DFT results

According to PBEsol, Mg14CrGa in #187 has a near-Fermi-level density of states (DOS, window half-width ≈ 0.4 eV) of 0.404 states/eV per atom, a spin polarization around the Fermi energy of -9.16 % and a largest on-site spin moment of 3.880 μB.

At the rev-vdW-DF2 level, ordered Ta0.5Nb0.5WS4 in #156 shows a near-Fermi-level density of states (DOS, window half-width ≈ 0.4 eV) of 0.348 states/eV per atom.

According to r²SCAN, AgRh5Co6Al4 in #8 (remark: doubtful: it relaxed to a cell whose proportions differ from the given one's by over 8%) has a near-Fermi-level density of states (DOS, window half-width ≈ 0.4 eV) of 0.553 states/eV per atom, a spin polarization around the Fermi energy of -49.58 % and a largest on-site spin moment of 2.185 μB.

At the PBEsol level, Cu2HgGeSe3Te in #8 shows a near-Fermi-level density of states (DOS, window half-width ≈ 0.4 eV) of 0.142 states/eV per atom.